Computed values

Formula & Space group & Functional & Remark & Result \\
\hline
Ti$_{3}$Ta$_{2}$C$_{4}$(31-2) surface & C2/m, No. 12 & PET-MAD, on structures that it relaxed and DFT didn't & on (31−2), with the saddle 2.03 eV below the gas & barrier to splitting gaseous CO by a learned potential, which relaxed the structures 0.00 eV \\
alpha-Rh$_{2}$As(111) surface & - & PET-MAD, on structures that it relaxed and DFT didn't & on (111), next to Rh & barrier to splitting gaseous CO by a learned potential, which relaxed the structures 2.53 eV; barrier to splitting adsorbed CO by a learned potential, which relaxed the structures 4.36 eV; transition-state energy for splitting CO by a learned potential, which relaxed the structures 2.53 eV; energy of CO's fragments side by side by a learned potential, which relaxed the structures 2.47 eV \\